First-principles data

We ran r2SCAN+rVV10 on HfO2 in the polar orthorhombic Pca2_1 structure with Ca replacing 3.12% of the cations and O vacancies on 1.56% (compensating) and 1.56% (uncompensated) of the O sites (stress-free cell, one SQS of composition Hf31CaO62, uniform +P to -P reversal, polar ↔ spacer layers) (remark: this method missed its lab check; real films switch at far lower fields) and found that its homogeneous-switching coercive field from the path's steepest slope, forward is 15.4 MV/cm and its E_c (intrinsic, max. path slope, backward) is 11.8 MV/cm.
We ran DFT-PBEsol on wurtzite GaN with Sc on 41.7% of the cation sites ((0001) film at +2% biaxial strain, one quasi-random Ga28Sc20N48 cell, single domain) (remark: not checked against measurements) and found that its piezoelectric constant e33 is 2.91 C m⁻², its piezoelectric constant e31 is -0.51 C m⁻², its piezoelectric constant e15 is -0.14 C m⁻² and its e31,f is -2.92 C m⁻².
When an O vacancy holding one H in amorphous Ga-Zn oxide (Ga:Zn = 2:1) (mean over 12 sites with 2 Ga + 1 Zn around the site) is calculated with DFT-HSE06 (remark: a learned potential made the glass; not checked against measurements; leaves out levels buried in the valence band; some of its traps are shallow in r2SCAN, and may ionise in a larger cell), the position of the filled Kohn-Sham defect state relative to the CBM, q = -1 is -1.75 eV.
We ran r2SCAN+rVV10//rev-vdW-DF2 on the loss of one H atom from adsorbed CH4 to the Al/Co-terminated CoAl(110) surface, leaving CH3* and H* (remark: the same calculation in rev-vdW-DF2 missed its lab check; the slab's lower magnetic state isn't used) and found that its barrier height from the adsorbed reactant to the transition state is 0.51 eV and its apparent activation energy relative to the gas-phase reactant is 0.39 eV.
We ran r2SCAN+rVV10 on bilayer α-In2Se3 with AcBbA BcCaB stacking (tetrahedral sides facing each other) (bottom-up stacking notation, uppercase anions, clamped-ion calculation in an external out-of-plane field D/ε0 (up is positive)) (remark: not checked against measurements) and found that its perpendicular electronic 2D polarizability α_2D/ε_0 (slope of potential step vs. external field) is 16.82 Å.
We ran rev-vdW-DF2 on W_N(inner) in freestanding 1L WSi2N4 (remark: such values missed their lab check) and found that its trap level E_t − E_v (−/2−) is 2.97 eV, its trap depth E_c − E_t (−/2−) is -0.89 eV and its (-1/-2) charge transition level relative to the vacuum level is -2.38 eV.
When the gas-phase dissociative electron attachment e⁻ + Ni(EtCp)H → Ni(EtCp)⁻ + H is calculated with PBE0-D3(BJ)//ωB97X-D3(BJ) (remark: not checked against measurements; a ground state's spin is unsure), the thermodynamic threshold energy at 0 K is 2.15 eV.
When the bcc W(110) / L12 Al3Sc(111) junction (bottom layer first, 12 lower to 3 upper surface cells, strain at most 2.6%, close-packed rows parallel) is calculated with PBEsol + Landauer transport (remark: the same calculation in r2SCAN missed its lab check on sharp joins of pure metals; an idealized interface), the RA product is 2.27 fΩ m², the R̄ (incident from bottom W) is 69.4 %, the mean R for electrons entering the interface from the upper Al3Sc is 51.8 % and the Landauer conductance per unit area is 0.2675 ×10¹⁵ S/m².
When interstitial oxygen in amorphous indium gallium zinc oxide (In:Ga:Zn = 1:1:2) (site hosting a peroxide anion at net defect charge 0, cation–O distances 1.89 and 1.97 Å (both Ga) for one atom, 2.10 Å (Zn) and 2.14 Å (In) for the other) is calculated with DFT-r2SCAN (remark: a learned potential made the glass; not checked against measurements, and a related check on crystals missed; a single hole may be bound too weakly; one site in one model), the trap depth E_c − E_t (0/−) is 0.73 eV and the acceptor ionization energy (0/−) is 0.67 eV.
We ran r2SCAN+rVV10 on the reaction NH2* + Si(nBu)(OH)3 → C4H11O3Si* + NH3 (Si(nBu)(OH)3 = butyltrihydroxysilane) on amorphous Si3N4 surface with 4.3 NH2 nm⁻² and 4.3 NH nm⁻² (in-plane cell area 1.16 nm²) (remark: its edge-sharing tetrahedra may be unusually reactive; one patch of a glass that a learned potential made; the slab has a lower form) and found that its Si–O bond length of the newly formed bond in the product is 1.64 Å.
When the etch step (*Si)3Si• + CH3Cl(g) → (*Si)3SiCl + CH3(g) (the dangling bond taking Cl from CH3Cl) on (111) surface of silicon with every outermost atom terminated by a single hydrogen atom (A_cell = 1.15 nm²) is calculated with r2SCAN+rVV10 (remark: this method missed its lab check on barriers; semilocal DFT tends to lower or remove radicals' barriers), the E_act (adsorbed reactants → TS) is 0.25 eV, the E(TS) − E(separated reactants) is 0.04 eV, the transition-state energy relative to the adsorbed products is 0.73 eV and the overall energy barrier (largest increase from any state to a subsequent one, including desorption) is 0.25 eV.
When Zr on Ga's site at the antiphase boundary on (110) in GaSb (space group F-43m) (charge +1) is calculated with HSE06 on r2SCAN geometries (VASP) (remark: not checked against measurements), the ΔE_seg (site adjacent to the fault plane, nearest position, negative = segregation favored) is 0.446 eV and the ΔE_seg (most favorable site near the fault, negative = segregation favored) is -0.022 eV.
When Al randomly substituted for Sc in cubic scandium trialuminide (space group Pm-3m) (concentration 23% on the scandium sublattice, 5.8 per 100 sites overall, frozen ions, orientationally averaged) is calculated with LDA + Kubo-Greenwood on PBEsol geometries (remark: not checked against measurements), the residual resistivity ρ_0 is 45.6 μΩ·cm and the ρ_res/c (c = defect concentration) is 7.9 μΩ cm per % of sites.
When a Ti_{Si}-V_{Si} pair in 4H-silicon carbide (space group P63mc) (4H polytype, charge -2, spin 1, on the hexagonal site of Si and the quasi-cubic site of Si, about Cs symmetry, nucleus: Si with 4 C at 1.83 to 1.91 Å, 1.83 Å from the atom with the most spin, mean of 2 alike, the highest in isotropic coupling's size of 3 such) is calculated with DD-PBE0 on HSE06 geometries, the N↑ − N↓ in the atom's Voronoi cell is 0.004 electrons.
When gaseous Ru(acac)2(CO)2 (name: bis(acetylacetonato)dicarbonylruthenium) is calculated with B2GP-PLYP-D3(BJ)//ωB97X-D3(BJ) (remark: not checked against measurements), the IE_v is 7.64 eV, the adiabatic ionization energy (AIE) is 7.53 eV, the adiabatic EA is 0.97 eV and the vertical detachment energy of the anion is 2.70 eV.
When the clean Mo(110) surface after uptake of 4.8 S atoms/nm² (0.84 nm² slab cell) is calculated with RPBE//r2SCAN+rVV10 (remark: r2SCAN+rVV10 missed its lab check on level shifts), the E_vac − E_F is 4.87 eV and the work function change upon surface modification is 0.49 eV.
We ran DFT-r2SCAN on O at the Σ13 (510)[001] symmetric tilt grain boundary in fcc Cu (one solute atom per 0.98 nm²) (remark: not checked against measurements) and found that its E(solute at its most stable site on either fracture surface) − E(solute on an interstitial site in bulk Cu) is -2.28 eV.
When Cl on O's site in rutile TiO2 (space group P42/mnm) is calculated with DFT-HSE06 (remark: the host's gap is unsure; this method missed its lab check), the trap level E_t − E_v (+/0) is 3.22 eV and the donor ionization energy (+/0) is 0.19 eV.
When an atomic nitrogen adsorbate layer on the Sc/Si-terminated ScSi(010) slab (bulk cell with c < a < b) (slab cell with a surface area of 1.16 nm²) is calculated with rev-vdW-DF2 (remark: not checked against measurements; the surface itself rearranges; the thin slab's top layer has slid), the mean energy of formation per adsorbate from N2(g) at 13.8 per nm² is -1.43 eV.
We ran ωB97M-V//ωB97X-D3(BJ) on gaseous Si(OH)2(OMe)2 (name: dihydroxydimethoxysilane) and found that its cation relaxation energy (E_relaxed − E_neutral geometry) is -0.80 eV.
We ran harmonic transition-state theory on rev-vdW-DF2 on the reaction Ti(N(CH3)2)3(Cp)* → Ti(cyclo[CCHCHCHCH])(N(CH3)2)3* + H* on Al-terminated Al3Ti(110) (remark: this method missed its lab check on barriers) and found that its base-10 logarithm of the forward reaction rate constant in s⁻¹ at 200 °C is 2.7, its base-10 logarithm of the forward reaction rate constant in s⁻¹ at 300 °C is 4.4, its base-10 logarithm of the forward reaction rate constant in s⁻¹ at 400 °C is 5.6, its log10(k_rev/s⁻¹) at 300 °C, per site at unit coverages is 3.5 and its log10 of the reaction probability per gas-surface collision at 300 °C is -6.9.
We ran harmonic transition-state theory on rev-vdW-DF2 on the reaction CH2C(O)CHC(CH)O* → CH2C(O)CHCO* + CH* on Rh(111) (remark: this method missed its lab check on barriers) and found that its base-10 logarithm of the forward reaction rate constant in s⁻¹ at 200 °C is 7.8, its base-10 logarithm of the forward reaction rate constant in s⁻¹ at 300 °C is 8.7, its base-10 logarithm of the forward reaction rate constant in s⁻¹ at 400 °C is 9.4 and its log10(k_rev/s⁻¹) at 300 °C, per site at unit coverages is 2.7.
When the reaction HfCl3I(g) + e⁻ → HfCl3⁺(g) + I(g) + 2e⁻ is calculated with r2SCAN-D4//ωB97X-D3(BJ) (remark: not checked against measurements), the thermodynamic threshold energy at 0 K is 11.48 eV.
When a pair of neutral Ne and Ni atoms in vacuum (lowest state found, referenced to the free atoms) is calculated with scalar-relativistic MP2 (remark: not checked against measurements), the E_int at R = 0.15 Å is 9542.8 eV, the E_int at R = 0.2 Å is 5417.2 eV, the E_int at R = 0.25 Å is 3403.0 eV, the E_int at R = 0.3 Å is 2301.7 eV, the E_int at R = 0.35 Å is 1554.3 eV and the E_int at R = 0.4 Å is 1063.3 eV.